First-principles data

α-cristobalite SiO2(101) with 4.9 single silanols per nm², band of the rock of CH3 bonded to C (mixed with the C-C stretch of CH3 bonded to C; 2 modes per cell) at the reacting site after the step O-SiMe3* + SiH2(NEt2)2 → O-SiH2(NEt2)* + SiMe3(NEt2) (earlier: SiMe3(NMe2) binds at O-H and loses NMe2 as HNMe2), 1.6 nm² cell; r2SCAN+rVV10 (remark: not checked against measurements; the product may have lower forms); IR band intensity per simulation cell (electric field along the surface normal): 6.4 km/mol